formula, case, method, remark, ⁹¹Zr principal hyperfine coupling constant of smallest magnitude [MHz], zirconium-91 principal hyperfine coupling (intermediate in magnitude) [MHz], A(⁹¹Zr) principal value (largest in magnitude) [MHz]
baddeleyite (zirconium dioxide), "Ir(Zr), charge +3, spin 2, about C1 symmetry, nucleus: Zr with 7 O at 2.04 to 2.26 Å, 3.23 Å from the atom with the most spin", HSE06, hardly checked against measurements for such a metal; the isotropic part is numerically unsure by about 3 MHz; the isotropic part lacks core polarization, -3.63, -3.96, -6.34